The band of the antisymmetric Mo-Cl stretch of Cl bonded to Mo (the lower in wavenumber of 2 such; one mode per cell) at the reacting site before the step O-MoCl4* + AlMe3 → O-MoMeCl3* + AlMe2Cl (earlier: MoCl5 binds at O-H and loses Cl as HCl) on α-cristobalite SiO2(101) with 4.9 single silanols per nm² (1.6 nm² cell) was studied in rev-vdW-DF2 (remark: such values missed their lab check in r2SCAN+rVV10; less sure, as it couples to atoms that were held), where its harmonic vibrational frequency equals 372 1/cm.